Calculated properties

crystal, space group, theory, formation energy [eV/atom]
C13H18N4O3, C2/c, r²SCAN+rVV10, -0.26
Zr3CoB7, Cmcm, DFT-r2SCAN, -0.84